We ran HSE06 on SrAu2SnS4 (space group I222) and found that its calculated bandgap in the monolayer limit is 3.49 eV.
We ran r²SCAN with HSE06 band edges on an O self-interstitial (O_i) in SrGeO3 (space group P-1) and found that its zero-phonon line for electron capture in charge state -1 is 2.97 eV, its E_rel (e⁻ capture at q = -1) is 1.56 eV, its avg. phonon energy (e⁻ capture at q = -1) is 56 meV, its HR factor S, lower limit (e⁻ capture, charge state -1) is 27.9, its classical barrier for nonradiative electron capture in the -1 charge state is 0.32 eV and its photoluminescence peak energy for radiative recombination of a conduction-band electron with the defect in charge state -1 is 1.41 eV.
We ran r2SCAN on the (001) facet of Sr2Ni4InSb3 (space group P-4m2) (top layer Ni, then InSb) and found that its workfunction is 4.23 eV.
We ran r2SCAN on the As-As pair (As_Si–As_Si) in 4H-SiC and found that its E_rel (lowest found at r = 4.36 Å, q = +2, zero at the nearest pair) is -0.16 eV.
When the (100) facet of Ba2WO5 (space group Pnma) (top layer BaO2 (out of BaWO2), then O, W (out of BaWO2) and BaO) is calculated with r2SCAN, the outward shift δz of outer O atoms with respect to mid-slab is -0.10 angstrom and the outward shift δz of outer Ba atoms with respect to mid-slab is -0.14 angstrom.
When interstitial H (H_i) in SrBe3O4 (space group P-62c) is calculated with HSE06, the E(1+/1−) - E_VBM is 3.17 eV and the E_CBM - E(1+/1−) is 2.56 eV.
When a vacancy on the Te sublattice (V_Te) in ordered CdTe0.25Se0.75 (space group R3m) (in the growth environment that most promotes this defect) is calculated with r²SCAN+rVV10 with HSE06 band edges (remark: further charges may be stable), the energy of formation for net charge +2 with the electron chemical potential at the VBM is 0.45 eV and the energy of formation for net charge 0 with the electron chemical potential at the VBM is 0.74 eV.
We ran r²SCAN+rVV10 on the (001) facet of ZnIn2SnSb4 (space group I-42m) (top layer half a layer of In, then 2 Sb, from the bulk band edges) and found that its conduction band minimum below the vacuum level is 4.24 eV.
We ran r2SCAN on a neutral Zn vacancy in BaZnTe2O7 (space group Ama2) (Zn-rich) and found that its change in total magnetic moment is 0.0 μ_B.
We ran r2SCAN on the (001) facet of CrRh2Te4 (space group C2/m) (top layer Rh, then Te) and found that its workfunction is 4.17 eV.
We ran r²SCAN+rVV10 on C3H5LiO4 (space group P2_1/c) and found that its monolayer electron affinity χ is 0.88 eV, its vertical distance between the top and bottom atoms of a layer is 3.44 angstrom, its bulk layer spacing d is 4.77 angstrom and its closest interlayer contact distance is 1.65 angstrom.
We ran HSE06 on the (001) facet of chalcopyrite ZnSiSb2 (top layer half a layer of Sb, then ZnSi, from the bulk band edges) and found that its ionization energy is 5.00 eV.
When a neutral Sc vacancy in Cu2Sc2O5 (space group Pna21) (site 4a at 0.21 0.28 0.39, Sc-rich) is calculated with r2SCAN, the change in total magnetic moment is 1 μ_B.
We ran r2SCAN on the (11-21) facet of YbAgSi (space group P-62m) (top layer AgSi, then Yb) and found that its workfunction is 3.97 eV.
We ran r²SCAN with HSE06 band edges on a vacancy on the O sublattice (V_O) in Ga3O3(PO4) (space group R3m) (9b site (0.23, 0.77, 0.2), under growth conditions most favorable to the defect) (remark: further charges may be stable) and found that its energy of formation for net charge +2 with the electron chemical potential at the VBM is -5.13 eV and its energy of formation for net charge 0 with the electron chemical potential at the VBM is 1.11 eV.
When the (001) surface of Zr2Cu (space group I4/mmm) (ending in half a plane of Cu over Zr) is calculated with r2SCAN, the outward shift δz of outer Cu atoms with respect to mid-slab is -0.16 angstrom.
When a vacancy of O next to a vacancy of O in ZrSiO4 (space group I41/amd) is calculated with r2SCAN, the binding energy E_b (energy released on pairing) for (V_O–V_O)^4+ from V_O^2+ + V_O^2+ is 1.02 eV, the binding energy E_b (energy released on pairing) for (V_O–V_O)^1+ from V_O^0 + V_O^1+ is 1.21 eV, the binding energy E_b (energy released on pairing) for (V_O–V_O)^0 from V_O^0 + V_O^0 is 0.35 eV, the binding energy E_b (energy released on pairing) for (V_O–V_O)^2- from V_O^1- + V_O^1- is 0.45 eV and the binding energy E_b (energy released on pairing) for (V_O–V_O)^3- from V_O^2- + V_O^1- is 0.24 eV.
When AgCu3In4Te8 (space group P1) is calculated with r²SCAN+rVV10, the nearest-neighbour Cu–Te distance is 2.56 angstrom, the nearest-neighbour Ag–Te distance is 2.75 angstrom and the nearest-neighbour In–Te distance is 2.80 angstrom.
When petedunnite (CaZnSi2O6) is calculated with r²SCAN with HSE06 band edges (remark: only lower bounds), the p-type pinning energy E_pin(p) − E_VBM is 1.26 eV and the depth of the n-type pinning level below E_C is 1.65 eV.
We ran r2SCAN on the (0001) facet of Sc4Ir3Zn (space group R-3m) (top layer half a layer of Zn, then Sc) and found that its direction-averaged surface stress (tensile positive) is 2.2 N/m.
We ran HSE06 on interstitial S in rock-salt CaS (space group Fm-3m) and found that its E(1+/0) - E_VBM is 0.38 eV and its E_CBM - E(1+/0) is 3.04 eV.
When a vacancy on the Ba sublattice (V_Ba) in Ba2MgB6O12 (space group R-3) (in the growth environment that most promotes this defect) is calculated with r²SCAN with HSE06 band edges, the energy of formation for net charge +1 with the electron chemical potential at the VBM is 5.58 eV, the energy of formation for net charge -1 with the electron chemical potential at the VBM is 6.09 eV and the energy of formation for net charge -2 with the electron chemical potential at the VBM is 8.58 eV.
We ran r2SCAN on the (011) surface of CaAg2 (space group Imma) (ending in Ag over CaAg) and found that its outward shift δz of outer Ag atoms with respect to mid-slab is -0.22 angstrom.
When the (11-1) surface of CaNb(PO4)2 (space group C2/m) (ending in half a plane of CaO2 over O, from the bulk band edges) is calculated with r2SCAN, the conduction band minimum below the vacuum level is 4.42 eV.